First-principles data

1. ZB indium(III) arsenide, silicon dopant on an indium site (SiIn), in the q = +1 charge state: r2SCAN meta-GGA (remark: the host's gap nearly or wholly closes in this functional) stretching force constant between Si and As (the 4 nearest As) 5.2 eV/Å²